Simulation summary

* gas-phase reaction Al(CH3CH(CH3)O)(CH3)2 + cyclo[OSiH2OSiH2] → Al(OSiH2OSiH2CH3)(CH3CH(CH3)O)(CH3), second reactant: a molecular model of a siloxane ring of two Si; surface modeled: silica: transition-state theory with Eckart tunneling on ωB97M-V//ωB97X-D3(BJ) (remark: not checked against measurements; overstated, as the saddle lies below the reactants) log10 k at 100 °C (high-pressure limit, k in cm³ molecule⁻¹ s⁻¹) -10.2, log10 k at 200 °C (high-pressure limit, k in cm³ molecule⁻¹ s⁻¹) -11.4, log10 k at 300 °C (high-pressure limit, k in cm³ molecule⁻¹ s⁻¹) -12.2, log10 k at 400 °C (high-pressure limit, k in cm³ molecule⁻¹ s⁻¹) -12.8
* SiH2I2 adsorbed on Si-terminated PtSi(011) (axes b < a < c): r²SCAN+rVV10//rev-vdW-DF2 (remark: the same calculation in rev-vdW-DF2 missed its lab check) binding energy to the surface (negative if bound) -0.65 eV, formation energy relative to HI(g), SiH₄(g) and H₂(g) -2.05 eV
* amorphous In-Ga-Zn oxide (In:Ga:Zn = 2:3:1), Ga atom (bonded to 4 O; 3.69 Å from the defect) at an O vacancy holding one H (charge +1; as H on metal; the missing O was bonded to 1 In and 2 Ga; nearest metals Ga at 1.8 Å, In at 2.2 Å, Ga at 2.9 Å, Ga at 3.4 Å and Ga at 3.6 Å): r²SCAN (remark: not checked against measurements; a learned potential made the glass; includes a lasting rearrangement of the glass; without the cell's charged background, about 0.2 eV higher per unit of positive charge; with the core hole its sign may differ) initial-state Ga 1s binding energy relative to the average for gallium in the defect-free film 0.34 eV, change in the atom's initial-state Ga 1s binding energy on introducing the defect -0.16 eV
* Ga₂O₃ with an amorphous structure, one H2 molecule, one amorphous cell, at its Ga5O5 ring bottleneck, nearest atom 1.58 Å from the center in the gas-free matrix, minimum penetrant–matrix distance H–O 1.95 Å: PBE0-D3(BJ) on r²SCAN+rVV10 geometries (remark: not checked against measurements; a learned potential made the glass; bonds of the glass change; for the intact gas, which may also react with the glass) permeation barrier (highest point on the lowest-barrier path through the glass, relative to the free gas) 1.66 eV, diffusion activation energy ED (maximum along the most favourable pathway through the glass, measured from the most stable site) 1.80 eV
* gallium phosphide (GaP), Ga-site vacancy, charge 0, spin 3/2, about Td symmetry, nucleus: Ga with 4 P at 2.36 Å, 7.16 Å from the atom with the most spin, mean of 4 alike: DD-PBE0 on HSE06 geometries spin density integrated over the atom's Voronoi cell 0.000 electrons
* TiN(111), with a full layer of NH in the places of the next N, reaction N-H* + Hf(NMe2)4 → N-Hf(NMe2)3* + HNMe2 (first ligand exchange), surface cell area 0.93 nm²: rev-vdW-DF2//r²SCAN+rVV10 (remark: r2SCAN+rVV10 missed its lab check on barriers; crowded by its periodic images) activation energy from the adsorbed state 0.79 eV, energy of the transition state above the separated reactants 0.02 eV, Eb,rev referenced to the adsorbed products 0.04 eV
* gaseous BH(OH)2, name: dihydroxyborane: ωB97M-V without VV10//ωB97X-D3(BJ) (remark: not checked against measurements) isotropic static electronic polarizability 3.72 Å^3
* bare copper(111), reaction [C2H5O]* + HfCp(NMe2)3 → NMe2* + [C2H5O]Hf(C5H5)(NMe2)2 (HfCp(NMe2)3 = (cyclopentadienyl)tris(dimethylamido)hafnium) at a full inhibitor layer of ethanol (bound by EtOH → C2H5O* + ½ H2; 4.7 per nm²), 1.48 nm² surface unit cell, gas-phase pressure of 10 Pa: transition-state theory on rev-vdW-DF2//r²SCAN+rVV10 (remark: not checked against measurements; an unconfirmed saddle; with estimated vibrations) log10 of the first-order rate constant for reaction of the adsorbed species, in s⁻¹, at 250 °C 2.1
* reaction Ni(CH2CHCH2)(Cp)* + H* → Ni(CH2CHCH2)* + CpH* on Si-terminated NiSi2(111): RPBE//rev-vdW-DF2 (remark: this method puts whole depositions too far uphill) energy of reaction with all species adsorbed separately -1.45 eV
* diamond cubic Si [Fd-3m], Pt on Si's site next to interstitial C, charge -1, spin 1/2, about Cs symmetry, nucleus: Si with 4 Si at 2.34 to 2.36 Å, 5.27 Å from the atom with the most spin, mean of 2 alike: DD-PBE0 on HSE06 geometries (remark: the isotropic part lacks core polarization) ²⁹Si isotropic hyperfine coupling constant -14.4 MHz, b(²⁹Si) (A∥ = a + 2b) -1.46 MHz
* gas-phase ion-pair formation e⁻ + RuMe(CO)2 → RuMe(CO)⁻ + CO⁺ + e⁻: PBE0-D3(BJ)//ωB97X-D3(BJ) (remark: not checked against measurements; a ground state's spin is unsure) Eth (thermochemical, 0 K) 14.63 eV
* amorphous In-Ga-Zn oxide (In:Ga:Zn = 1:1:2), O atom (bonded to 1 Ga and 3 Zn at 1.87 to 2.09 Å), defect-free, quenched sample 5: r²SCAN with semicore states (remark: such values missed their lab check; a learned potential made the glass) ¹⁷O quadrupolar coupling constant C_Q 2.58 MHz
* gas-phase reaction SeMe(OtBu) → SeMe + OtBu: a collision-limit estimate on ωB97M-V//PBE0-D3(BJ) (remark: not checked against measurements) upper-limit estimate of log10(k∞ / s⁻¹) at T = 200 °C -5.7, upper-limit estimate of log10(k∞ / s⁻¹) at T = 300 °C -1.5, upper-limit estimate of log10(k∞ / s⁻¹) at T = 400 °C 1.5
* a Si dangling bond (backed by two N and one O) near the interface of Si2N2O on Si(001), 3.5 Å into the amorphous Si2N2O from interface 1: HSE06 (remark: one site in one model; this method missed its lab check) effective correlation energy U_eff at charge state 0 1.80 eV
* NaAuSn [Pnma], r2SCAN structure, axes b < a < c: PBEsol ballistic-limit conductance per cross-sectional area, current crossing the (001) plane 0.305 ×10¹⁵ S/m², ballistic-limit conductance per cross-sectional area, current crossing the (100) plane 0.239 ×10¹⁵ S/m², ballistic-limit conductance per cross-sectional area, current crossing the (010) plane 0.359 ×10¹⁵ S/m², ballistic-limit conductance per cross-sectional area, current crossing the (110) plane 0.326 ×10¹⁵ S/m², ballistic-limit conductance per cross-sectional area, current crossing the (101) plane 0.287 ×10¹⁵ S/m², ballistic-limit conductance per cross-sectional area, current crossing the (011) plane 0.349 ×10¹⁵ S/m²
* HfSiO₄ with an amorphous structure, one Kr atom: rev-vdW-DF2 on r²SCAN+rVV10 geometries (remark: not checked against measurements; a learned potential made the glass) binding energy at the deepest site in the host (free gas as zero, negative if bound, median across 5 cells) -0.12 eV
* elementary step Al(CH₃)Cl* + * → Al(CH₃)* + Cl* on Al₃Ti(110) with Al termination: harmonic transition-state theory on rev-vdW-DF2 (remark: this method missed its lab check on barriers) log10 kf(200 °C) in s⁻¹ 10.4, log10 kf(300 °C) in s⁻¹ 10.8, log10 kf(400 °C) in s⁻¹ 11.1, log10 of the site-normalized backward rate constant in s⁻¹ at unit coverages, 300 °C 12.4
* gaseous ZrF2(NMe2)2, name: bis(dimethylamido)difluorozirconium: binary-encounter-Bethe (BEB) theory on Hartree-Fock orbitals with an ωB97M-V threshold (remark: not checked against measurements; Hartree-Fock's electronic state may differ from DFT's) σ_max (total electron-impact ionization) 20.1 Å², electron energy at the ionization cross section maximum 86 eV
* clean monoclinic HfO₂(-111) surface, etch step *Hf + *OH + HBr(g) → *Hf-Br + H2O(g) (HBr turning OH into H2O; once the site has reacted with 1 HBr), surface unit cell of 1.31 nm²: r²SCAN+rVV10 (remark: not checked against measurements; other bonds change too) overall barrier including desorption (largest rise from any state to a later one) 0.73 eV
* In-Ga-Zn oxide (amorphous, 2:1:2 metal atomic ratio), metal with a share of the trapped electrons at interstitial H (charge -1; with two electrons trapped on metals): r²SCAN (remark: such values missed their lab check; a learned potential made the glass; some sites may ionize in a larger cell; most sites include a lasting rearrangement of the glass; most sites are probably less stable than at charge +1) zinc-67 quadrupolar coupling magnitude C_Q averaged across 9 sites where the atom is zinc 20.8 MHz, minimum magnitude of the ⁶⁷Zn quadrupolar coupling constant C_Q over 9 sites where that atom is Zn 11.4 MHz, ⁶⁷Zn C_Q magnitude (max of 9 Zn sites) 31.6 MHz, ⁶⁷Zn C_Q magnitude std. dev. (1σ, 9 Zn sites) 7.0 MHz
* C₂H₂ on 1 ML fcc-site H preadsorbed on Ru(0001), coverage 0.99 per nm², reacted: C2H3 (with H from the surface, on Ru): RPBE (remark: not checked against measurements; other products may be lower) energy change on reactive adsorption of the gas-phase molecule (negative if exothermic) -1.20 eV
* an O vacancy with 2 N in place of 2 O beside it near the interface of amorphous HfO2 on amorphous In3GaZn2O8, 0.5 Å into the amorphous In3GaZn2O8 from interface 1: r²SCAN (remark: one site in one model; shallow levels aren't counted; the defect moves or rebonds away from this site; a nearby site is lower; a lower state of another sort isn't counted; includes a wider rearrangement of the stack) stable charge state at the VBM of amorphous In₃GaZn₂O₈ 4 e, q at EF = E_CBM of amorphous In₃GaZn₂O₈ 0.00 e
* bare RuAl(110), adsorbed atomic N, coverage 1.00 per nm²: r²SCAN on r²SCAN+rVV10 geometries work function after adsorption 4.87 eV
* interstitial H near the interface of SiO2 on the polar faces of 4H-SiC, 1.6 Å into the amorphous SiO2 from interface 1, the Si face, (0001), of 4H-SiC against SiO2, bonded to 1 O at charge +1, bonded to 1 Si at charge -1: r²SCAN (remark: one site in one model; one charge is only metastable; the H stays a proton, with its electrons on the stack's own atoms; the same calculation in HSE06 missed its lab check) Et − Ev (+1/0), 4H-SiC 2.81 eV